{"formula": "short-circuited Pt/PbTiO3/Pt heterostructure (tetragonal P4mm film, all layers (001)-oriented)", "case": "abrupt interfaces, fcc Pt metal strained to match a single-domain, TiO2-terminated film of 17 cation planes, biaxial film strain -3%", "xc": "LDA on r²SCAN+rVV10 geometries", "remark": "the same calculation in r2SCAN+rVV10 missed its lab check; includes any change in the interface's bonding", "electron barrier change ΔΦn upon polarization switching (away from the electrode minus toward it) [eV]": -0.24}